Calculated properties

formula, space group, functional, softest optical mode frequency at q = 0 (negative if unstable) [cm⁻¹]
trigonal Zn5CdS5Te, P3m1, MACE-MPA-0 (machine-learned potential), 22.25
Cd3BeS2Se2, Cmm2, PBEsol, 47.39